First-principles data

- Li2Zr3N4 (space group R-3m), (0001) surface: r2SCAN meta-GGA surface energy 0.47 J m-2
- GaTeI(1 0 0) (space group P21/c): r2SCAN+D4 surface energy 0.10 J m-2
- Cu3Ti-type SnCu3(2 1 1): r2SCAN meta-GGA surface energy 1.07 J m-2
- Hf6Ge11(0 1 0) (space group P1): r2SCAN meta-GGA surface energy 1.49 J m-2
- CaSr2F6(01-13) (space group P-3m1): r2SCAN+rVV10 surface energy 0.66 J m-2
- Heusler AlMnIr2(1 1 0) (space group Fm-3m): r2SCAN meta-GGA surface energy 2.25 J m-2
- SrCo2Al9 (space group P6/mmm), (10-10) surface, no spin: r2SCAN meta-GGA surface energy 1.39 J m-2
- Be4PoTe3 (space group I-42m), (102) surface: r2SCAN+rVV10 surface energy 0.55 J m-2
- MoZr4Ge3(3 2 1) (space group I4/mcm): r2SCAN meta-GGA surface energy 1.90 J m-2
- InBeMgLiTe4(1 0 0) (space group I-4): r2SCAN+rVV10 (remark: perhaps lowered by a distortion) surface energy 0.79 J m-2
- W2RbO6F(0 0 1) (space group C2): r2SCAN+rVV10 (remark: perhaps lowered by a distortion) surface energy 0.35 J m-2
- AgYS2(0 0 1) (space group Pnma): r2SCAN meta-GGA (remark: perhaps lowered by a distortion) surface energy 0.62 J m-2
- Al3Ni4Ce2(1 0 1) (space group Cmce), spin-unpolarized: r2SCAN meta-GGA surface energy 1.45 J m-2
- Ru4HgPb3O14(12-32) (space group R-3m): r2SCAN meta-GGA surface energy 0.99 J m-2
- Ge2MoO6 (space group Pbcn), (101) surface: r2SCAN+U surface energy 1.30 J m-2
- As4S3(1 0 0) (space group Pnma): r2SCAN+rVV10 surface energy 0.18 J m-2
- Mg2Cu3Ga (space group R-3m), (01-12) surface: r2SCAN meta-GGA surface energy 1.41 J m-2
- Rh7Ca4As6(1 0 0) (space group Im-3m): r2SCAN meta-GGA surface energy 1.42 J m-2
- GaCo3FeTi2Ge(01-12) (space group P3m1): r2SCAN meta-GGA surface energy 1.97 J m-2
- GdCe4Rb7S12(0 0 1) (space group P2/m): r2SCAN meta-GGA surface energy 0.45 J m-2
- MoZnN2(20-23) (space group P63mc): r2SCAN meta-GGA (remark: may be polar) surface energy 2.15 J m-2
- CoLaGe2(1 3 1) (space group Cmcm): r2SCAN meta-GGA surface energy 1.08 J m-2
- Ta11O2(2 2 -1) (space group P1): r2SCAN meta-GGA surface energy 2.45 J m-2
- NiZnP2S6(0 0 1) (space group C2): r2SCAN+rVV10 surface energy 0.15 J m-2
- Al2CdTiAs4(0 0 1) (space group I-4): r2SCAN meta-GGA (remark: may be polar) surface energy 0.89 J m-2
- PbB2O4(1 0 2) (space group Pbcn): r2SCAN meta-GGA surface energy 0.25 J m-2
- Y2CO(1 0 5) (space group I41/amd): r2SCAN meta-GGA surface energy 1.37 J m-2
- TiZn4Mg11S16(3 -3 2) (space group P1): r2SCAN meta-GGA surface energy 0.60 J m-2
- Sn9Cd11Li18AsHS39(0 1 0) (space group P1): r2SCAN meta-GGA surface energy 0.46 J m-2
- In3CuP2Te2(0 0 1) (space group P-4m2): r2SCAN+rVV10 surface energy 0.42 J m-2
- ZrIr2Pt (space group P4/mmm), (212) surface: r2SCAN meta-GGA surface energy 2.72 J m-2
- Ca4Al6O12(O2) (space group R3m), (10-11) surface: r2SCAN meta-GGA (remark: perhaps lowered by a distortion) surface energy 1.35 J m-2